r2SCAN+U predicts that monoclinic CuMgO2 (C2/m) has an energy gain ΔE of the spin-spiral (SS) state vs. the lowest collinear state of 0.2 meV per magnetic atom.
r²SCAN predicts that cubic Co4ZnGa3 (Im-3m) has an energy gain ΔE of the spin-spiral (SS) state vs. the lowest collinear state of 0.0 meV per magnetic atom, a spin-spiral twist rate q of 0 ° per nm and an angular deviation δθ from collinearity for the nearest twisted spin pair in the magnetic spiral of 0.00 °.
r2SCAN+U gives rhombohedral FeAlO3 (R3c) an energy gain ΔE of the spin-spiral (SS) state vs. the lowest collinear state of 0.0 meV per magnetic atom, a fractional lowering of the spin-twist energy by competing exchange of 5 %, an angular deviation δθ from collinearity for the nearest twisted spin pair in the magnetic spiral of 0.00 ° and a spin-spiral twist rate q of 0 ° per nm.
r2SCAN+U predicts that cubic MnInF3 (Pm-3m) has an energy gain ΔE of the spin-spiral (SS) state vs. the lowest collinear state of 0.0 meV per magnetic atom, a fractional lowering of the spin-twist energy by competing exchange of 10 %, an angular deviation δθ from collinearity for the nearest twisted spin pair in the magnetic spiral of 0.00 ° and a spin-spiral twist rate q of 0 ° per nm.
r2SCAN+rVV10 gives monoclinic Ta7S12 (C2/m) an energy gain ΔE of the spin-spiral (SS) state vs. the lowest collinear state of 0.0 meV per magnetic atom, an angular deviation δθ from collinearity for the nearest twisted spin pair in the magnetic spiral of 0.00 ° and a spin-spiral twist rate q of 0 ° per nm.
r²SCAN predicts that orthorhombic MnCoNi2Ge2 (Pmma) has an energy gain ΔE of the spin-spiral (SS) state vs. the lowest collinear state of 0.0 meV per magnetic atom, a spin-spiral twist rate q of 0 ° per nm and an angular deviation δθ from collinearity for the nearest twisted spin pair in the magnetic spiral of 0.00 °.
r²SCAN gives tetragonal Pd2MnGa (I4/mmm) an energy gain ΔE of the spin-spiral (SS) state vs. the lowest collinear state of 4.8 meV per magnetic atom, a spin-spiral twist rate q of 205 ° per nm, a spin-spiral period length 2π/q of 18 Å and an angular deviation δθ from collinearity for the nearest twisted spin pair in the magnetic spiral of 73 °.
r2SCAN+U predicts that Fe2Ti8O19 (C2/m) has an energy gain ΔE of the spin-spiral (SS) state vs. the lowest collinear state of 2.4 meV per magnetic atom, a spin-spiral period length 2π/q of 9 Å, an angular deviation δθ from collinearity for the nearest twisted spin pair in the magnetic spiral of 59 ° and a spin-spiral twist rate q of 406 ° per nm.
r2SCAN+U predicts that trigonal FeGaAlRhO6 (P3m1) has an energy gain ΔE of the spin-spiral (SS) state vs. the lowest collinear state of 19.3 meV per magnetic atom, a spin-spiral twist rate q of 763 ° per nm, a spin-spiral period length 2π/q of 5 Å and an angular deviation δθ from collinearity for the nearest twisted spin pair in the magnetic spiral of 60 °.
r2SCAN+U predicts that cubic Mg3VO4 (I4132) has an energy gain ΔE of the spin-spiral (SS) state vs. the lowest collinear state of 0.0 meV per magnetic atom, a fractional lowering of the spin-twist energy by competing exchange of 5 %, an angular deviation δθ from collinearity for the nearest twisted spin pair in the magnetic spiral of 0.00 ° and a spin-spiral twist rate q of 0 ° per nm.
r2SCAN+U predicts that monoclinic KCo(HCO2)3 (C2/c) has an energy gain ΔE of the spin-spiral (SS) state vs. the lowest collinear state of 0.0 meV per magnetic atom, an angular deviation δθ from collinearity for the nearest twisted spin pair in the magnetic spiral of 0.00 ° and a spin-spiral twist rate q of 0 ° per nm.
r²SCAN gives Gd3Ga5O12 garnet an energy gain ΔE of the spin-spiral (SS) state vs. the lowest collinear state of 0.0 meV per magnetic atom, an angular deviation δθ from collinearity for the nearest twisted spin pair in the magnetic spiral of 0.00 ° and a spin-spiral twist rate q of 0 ° per nm.
r2SCAN+U+rVV10 predicts that orthorhombic Ba4ZnScOsMoO12 (Pmmn) has an energy gain ΔE of the spin-spiral (SS) state vs. the lowest collinear state of 2.0 meV per magnetic atom, a spin-spiral twist rate q of 161 ° per nm, a spin-spiral period length 2π/q of 22 Å and an angular deviation δθ from collinearity for the nearest twisted spin pair in the magnetic spiral of 88 °.
r2SCAN+U gives Mg4NiMn3O8 (R-3m) an energy gain ΔE of the spin-spiral (SS) state vs. the lowest collinear state of 2.1 meV per magnetic atom, a spin-spiral period length 2π/q of 10 Å, an angular deviation δθ from collinearity for the nearest twisted spin pair in the magnetic spiral of 67 ° and a spin-spiral twist rate q of 374 ° per nm.
r2SCAN+U gives Mg2MnVO4 (R-3m) an energy gain ΔE of the spin-spiral (SS) state vs. the lowest collinear state of 11.0 meV per magnetic atom, a spin-spiral twist rate q of 397 ° per nm, a spin-spiral period length 2π/q of 9 Å and an angular deviation δθ from collinearity for the nearest twisted spin pair in the magnetic spiral of 60 °.
r²SCAN gives tetragonal MnCoGa2 (P4/mmm) an energy gain ΔE of the spin-spiral (SS) state vs. the lowest collinear state of 0.0 meV per magnetic atom, a spin-spiral twist rate q of 0 ° per nm, an angular deviation δθ from collinearity for the nearest twisted spin pair in the magnetic spiral of 0.00 ° and a fractional lowering of the spin-twist energy by competing exchange of 25 %.